DFT results

a free-standing (001) film of 6 cation layers cut from tetragonal (P42/nmc) ZrO2, indexed on a 3.6 × 3.6 × 5.2 Å cell, with 1 × (O added as a peroxide) on each face per 26 Å² cell
functional: r²SCAN+rVV10
remark: not checked against measurements
surface stress along the cell's 5.08 Å edge (positive if tensile): 2.22 N/m
surface stress perpendicular to the cell's 5.08 Å edge (positive if tensile): 2.22 N/m
magnitude of the shear surface stress along the cell's 5.08 Å edge: 5.88 N/m